rhombohedral V7Fe6 in R-3m, rhombohedral; PET-OMat-S (machine-learned potential); bulk modulus 167 GPa